Computed values

P-doped (11-22)[1-100] symmetric tilt GB in hcp Ru, one solute atom per 0.95 nm² by PBEsol (remark: only its sign in r2SCAN was checked against measurements) → Rice-Wang embrittlement energy per solute atom, signed negative for embrittlers and positive for cohesion enhancers, solute not redistributed after cleavage -2.15 eV
restructured clean m-HfO2(001) after substituting 2 Cl for each of 2.8 O atoms per nm², removal of one surface atom as HfCl4(g), 1.05 nm² cell by HSE06//r²SCAN+rVV10 (remark: not checked against measurements; a rebuilt layer, which a real surface needn't reach; an upper bound) → energy required for removal at the least strongly held site found, any ligands being taken from the surface 3.62 eV
monoclinic ZrO2, He_i center, in the lowest form on its migration path by HSE06 (remark: not checked against measurements) → relaxation volume in charge state 0 2.3 Å3
amorphous InGaZnO4 generated with a cooling rate of 270 K/ps, In atom (neighbours O at 2.07, 2.08, 2.09, 2.14 and 2.26 Å; nearest metal Zn at 2.95 Å), defect-free, quenched sample 2 by LAK ΔSCF on r²SCAN geometries (remark: not checked against measurements; a learned potential made the glass) → core-electron binding energy shift ΔCEBE of In 3d from the In mean in the defect-free film -0.08 eV
fragmentation of cyclo[CH(SiH3)CHCHCHCH] into cyclopentadienyl and SiH3 (all species adsorbed) on the Si-terminated (10-11) plane of MoSi2 in its hexagonal phase by harmonic transition-state theory on optB88-vdW//rev-vdW-DF2 (remark: the same calculation in rev-vdW-DF2 missed its lab check on barriers; the surface itself rearranges) → log10(kf/s⁻¹) at 200 °C -2.8, log10(kf/s⁻¹) at 300 °C -0.1, log10(kf/s⁻¹) at 400 °C 1.8, log10 of the backward rate constant in site⁻¹ s⁻¹ at 300 °C and unit coverages -1.8, base-10 logarithm of the reactive sticking coefficient at 300 °C -7.9
gas-phase dissociative ionization e⁻ + Ru(allyl)2(cod) → Ru(allyl)2 + cod⁺ + 2 e⁻, cod: 1,5-cyclooctadiene by r²SCAN-D4//ωB97X-D3(BJ) (remark: not checked against measurements; a ground state's spin is unsure) → 0 K thermochemical threshold energy 10.66 eV
cubic diamond (C), H_i center, charge -1 by r²SCAN → H–C distance to the 2 nearest C neighbors 1.16 angstrom, longitudinal force constant ΦL(H–C) for the 2 C atoms nearest to H 4.5 eV/Å², H–C distance (3rd to 8th nearest C atoms) 2.00 angstrom, H–C stretching force constant for the 3rd to 8th nearest C atoms 4.5 eV/Å²
2H-WS2 in P63/mmc, P on S's site by r²SCAN+rVV10 with HSE06 band edges + a hydrogenic model with r²SCAN's band mass (remark: this method missed its lab check) → acceptor ionization energy (0/-) 0.09 eV, (0/-) acceptor level below the conduction band 1.49 eV